Simulation summary

r²SCAN+SOC gives GeH$_2$At$_2$ [C2/m, monoclinic] a VB spin splitting of 0.00 meV, a valence-band spin-splitting strength α$_v$ of 0.00 eV Å, a conduction-band spin splitting of 0.00 meV and a conduction-band spin-splitting constant α of 0.00 eV Å.
r²SCAN+SOC predicts that At$_2$Cl [C2, monoclinic] has a VB spin splitting of 88 meV and a conduction-band spin splitting of 210 meV.